monoclinic Ba₄PtRe₂O₁₂ (C2/m) | r2SCAN meta-GGA | energy separation between the two highest valence bands: 0.23 eV
orthorhombic CsCuS (Cmcm) | r2SCAN+rVV10 | energy separation between the two highest valence bands: 0.25 eV
monoclinic KBaBP₂O₈ (Cc) | r2SCAN meta-GGA | energy separation between the two highest valence bands: 0.00 eV
monoclinic CaAuO₂ (C2/m) | r2SCAN meta-GGA | energy separation between the two highest valence bands: 0.46 eV
rhombohedral IrTe₆I₃ (R3̄c) | r2SCAN+rVV10 | energy separation between the two highest valence bands: 0.00 eV
rhombohedral KSr₂AtO₆ (R3̄) | r2SCAN meta-GGA | energy separation between the two highest valence bands: 0.09 eV
NH4HS2O7 (P21/c) | r2SCAN+rVV10 | energy separation between the two highest valence bands: 0.00 eV
monoclinic Ac₂HgO₄ (C2/m) | r2SCAN meta-GGA | energy separation between the two highest valence bands: 0.01 eV
monoclinic SrHAsO₄ (P2/c) | r2SCAN meta-GGA | energy separation between the two highest valence bands: 0.00 eV
triclinic C₁₇H₁₈BrO₂P (P1̄) | r2SCAN+rVV10 | energy separation between the two highest valence bands: 0.00 eV
C20H13Br2P (P-1) | r2SCAN+rVV10 | energy separation between the two highest valence bands: 0.01 eV
orthorhombic Be₂(BO₃)(OH) (Pbca) | r2SCAN meta-GGA | energy separation between the two highest valence bands: 0.00 eV